DFT results

an adlayer of Cp on Si-terminated hexagonal MoSi2(10-11) (in-plane cell area 1.07 nm²) was studied in optB88-vdW//rev-vdW-DF2 (remark: not checked against measurements), where its adlayer formation energy per adsorbate at 0.9/nm², with gaseous CH4 and H2 as reference states equals 5.36 eV, its adlayer formation energy per adsorbate at 1.9/nm², with gaseous CH4 and H2 as reference states equals 5.47 eV, its adlayer formation energy per adsorbate at 2.8/nm², with gaseous CH4 and H2 as reference states equals 5.59 eV, its adlayer formation energy per adsorbate at 3.7/nm², with gaseous CH4 and H2 as reference states equals 5.60 eV and its adlayer formation energy per adsorbate at 5.6/nm², with gaseous CH4 and H2 as reference states equals 6.20 eV.